First-principles data

cubic Ta₃Sn [No. 223], Sb replacing Ta, on 1 of 24 sublattice sites by HISS -> density of states within about 0.4 eV of the Fermi level 0.493 states/eV per atom
cubic Ti₃Sn [No. 221], Ta replacing Sn, on 1 of 8 sublattice sites by SevenNet-0 (machine-learned potential) -> substitution energy 1.70 eV